DFT-r2SCAN run on SnAgLi2 [F-43m] (remark: not checked against measurements) finished: electron-phonon coupling constant λ = 0.359, transport EPC constant λtr = 0.350, ωln (log-averaged phonon frequency) = 13.3 meV